{"compound": "monoclinic Zn₂CdMgTe₄", "space_group": "No. 8", "method": "MACE-MPA-0 (machine-learned potential)", "V/N [A^3/atom]": 32.6}
{"compound": "monoclinic As₂STe₂", "space_group": "No. 8", "system": "(0 1 0) surface plane, 3.9-Å-thick slab", "method": "GGA-PBEsol", "computed direct gap Eg,dir [eV]": 1.268}
{"compound": "trigonal MoZrS₃Te", "space_group": "No. 156", "system": "neutral S self-interstitial (Sᵢ), relative to the pure elements, supercell of 24 atoms", "method": "PET-OMAD-S (machine-learned potential)", "remark": "doubtful: it includes the strain energy of another functional's geometry", "E_form [eV]": 0.86}
{"compound": "cubic CdAu₂Ca", "space_group": "No. 225", "system": "substitutional Ag on the Au site (Ag(Au)), 1/16 substitution", "method": "WC", "electronic DOS in a window of about ±0.4 eV centered on the Fermi energy [states/eV per atom]": 0.370}
{"compound": "rhombohedral Al₇Te₁₀", "space_group": "No. 155", "method": "GGA-PBEsol", "ΔEf [eV atom⁻¹]": -0.38}
{"compound": "monoclinic ZrHfN₂", "space_group": "No. 12", "method": "GGA-PBE", "minimum distance between any two atoms [Å]": 2.269}
{"compound": "orthorhombic SiO₂ (silica)", "space_group": "No. 20", "system": "(1 1 0) surface plane, 4.4-Å-thick slab", "method": "r²SCAN", "VBM depth below vacuum [eV]": 8.77, "experiment": "SiO2 (amorphous): ionisation energy = 9.4 eV"}
{"compound": "B2 ruthenium aluminide", "system": "(1 1 0) surface plane, 6.3-Å-thick slab", "method": "GGA-PBE", "work function [eV]": 4.70}
{"compound": "B1 rubidium bromide", "system": "(0 0 1) surface plane, 10.2-Å-thick slab", "method": "GGA-PBEsol", "mean NN distance [Å]": 3.403, "distance between the top and bottom atomic planes of the slab [Å]": 6.842, "minimum distance between any two atoms [Å]": 3.386}
{"compound": "monoclinic BaNCSCl", "space_group": "No. 11", "method": "PBE0@PBE", "computed VBM–CBM gap [eV]": 5.93}
{"compound": "rhombohedral Al₂BiLuO₆", "space_group": "No. 146", "system": "substitutional Sn on the Bi site (Sn(Bi)), 1/4 substitution", "method": "r²SCAN", "a [Å]": 5.280, "c-axis length [Å]": 13.01, "average nearest-neighbor distance at the 6-coordinate dopant site [Å]": 2.281, "change in cell volume per atom [%]": -0.321}
{"compound": "orthorhombic Ti₃ZrO₈", "space_group": "No. 21", "system": "substitutional S on the O site (S(O)) (site 2 of 3), 1/24 substitution", "method": "GGA-PBE", "a [Å]": 5.508, "cell length b [Å]": 10.05, "c-axis length [Å]": 5.526, "average nearest-neighbor distance at the 3-coordinate dopant site [Å]": 2.391, "change in cell volume per atom [%]": 2.882}
{"compound": "orthorhombic Ti₆CN₅", "space_group": "No. 65", "method": "SevenNet-0 (machine-learned potential)", "lowest q = 0 optical phonon frequency ν_opt (minus sign if imaginary) [cm⁻¹]": 162.7}
{"compound": "Ti6BSi2", "space_group": "P-62m", "method": "GGA-PBE", "electronic DOS in a window of about ±0.4 eV centered on the Fermi energy [states/eV per atom]": 0.719}
{"compound": "monoclinic Ge₄Si₃C", "space_group": "No. 8", "system": "(0 1 0) surface plane, 3.8-Å-thick slab", "method": "GGA-PBEsol", "VBM depth below vacuum [eV]": 4.95}
{"compound": "monoclinic Ga₃In₃S₂Se₄", "space_group": "No. 8", "system": "ultrathin sheet, 1L", "method": "HSE06@PBE", "computed direct gap Eg,dir [eV]": 2.593}
{"compound": "Au (gold)", "system": "(111)-oriented film, ≈12-Å-thick layer", "method": "GGA-PBEsol", "a [Å]": 2.902, "mean NN distance [Å]": 2.889, "thickness d from the bottommost to the topmost atom [Å]": 9.433}
{"compound": "wurtzite SiGe", "space_group": "P63mc", "system": "(11-20) surface, 3.9 Å film, hydrogen-capped", "method": "GGA-PBEsol", "excess energy per unit surface area vs. the bulk and free H₂ molecules [J/m²]": 0.254}
{"compound": "orthorhombic In₅P₄As", "space_group": "No. 44", "system": "(1 0 0) surface plane, 8.5-Å-thick slab", "method": "RPBE", "computed VBM–CBM gap [eV]": 1.37}
{"compound": "orthorhombic Ni₂W₇Fe", "space_group": "No. 38", "method": "GGA-PBEsol", "theoretical density [g cm⁻³]": 17.01, "mean NN distance [Å]": 2.584, "a [Å]": 3.203, "cell length b [Å]": 4.253, "c-axis length [Å]": 20.93, "average distance between Fe and its 8 nearest neighbours [Å]": 2.665}
{"compound": "hexagonal BeZrSi", "space_group": "No. 194", "system": "neutral Si vacancy (V(Si)), relative to the pure elements, supercell of 24 atoms", "method": "GGA-PBEsol", "remark": "doubtful", "E_form [eV]": 3.73}
{"compound": "Janus SnSSe", "space_group": "No. 156", "system": "ultrathin sheet, number of layers: 2", "method": "HSEsol", "remark": "doubtful", "CBM depth below vacuum [eV]": 4.97}
{"compound": "trigonal AlInPAs", "space_group": "No. 156", "system": "(112̄0) surface plane, 6.1-Å-thick slab", "method": "GGA-PBEsol", "CBM depth below vacuum [eV]": 4.45}
{"compound": "orthorhombic AlGa₃P₄", "space_group": "No. 38", "method": "r²SCAN", "ΔEf [eV atom⁻¹]": -0.58}
{"compound": "alpha-copper metavanadate", "space_group": "No. 2", "system": "(1 0 0) surface plane, 6.7-Å-thick slab", "method": "LDA", "remark": "doubtful", "maximum local spin moment [μB]": 0.257}
{"compound": "rhombohedral Hg₂STe", "space_group": "No. 160", "system": "(112̄0) surface plane, 8.8-Å-thick slab", "method": "r2SCAN+D4", "CBM depth below vacuum [eV]": 4.40}
{"compound": "trigonal WNbSe₃Te", "space_group": "No. 156", "system": "substitutional P on the Se site (P(Se)) (site 2 of 3), 1/12 substitution", "method": "LDA", "remark": "doubtful: the average over energy may be far from the value at the Fermi level itself, and can even change the other way", "electronic DOS in a window of about ±0.4 eV centered on the Fermi energy [states/eV per atom]": 0.476}
{"compound": "alpha-MgH2", "space_group": "P42/mnm", "system": "(100) surface, 11.2 Å film", "method": "r2SCAN+D3(BJ)-ATM", "surface energy σ [J/m²]": 0.75}
{"compound": "tetragonal CoKO₂", "space_group": "No. 82", "method": "PBE+U", "maximum local spin moment [μB]": 2.811}
{"compound": "wurtzite indium nitride", "system": "(112̄0) surface plane, 5.4-Å-thick slab", "method": "SevenNet-l3i5 (machine-learned potential)", "surface energy σ [J/m²]": 1.22}
{"compound": "TiTaNbC3", "space_group": "Imm2", "system": "(010) surface, 6.6 Å film", "method": "GGA-PBEsol", "work function [eV]": 3.58}
{"compound": "GeSn2S3Se3", "space_group": "Cm", "system": "sheet, 1 layer", "method": "LDA", "remark": "doubtful", "CBM depth below vacuum [eV]": 5.62}